Computed values

HSE06 predicts that Sn on Ga's site next to a vacancy of Ga in wurtzite GaN [P63mc] (charge -1, spin 1/2, about C1 symmetry, nucleus: Ga with 4 N at 1.92 to 1.95 Å, 1.93 Å from the atom with the most spin) (remark: the isotropic part lacks core polarization) has a principal value of A(⁶⁹Ga) closest to zero of -90.8 MHz, a gallium-69 hyperfine parameter along the principal axis of second-strongest coupling of -98.6 MHz and a gallium-69 hyperfine parameter along the principal axis of strongest coupling of -102 MHz.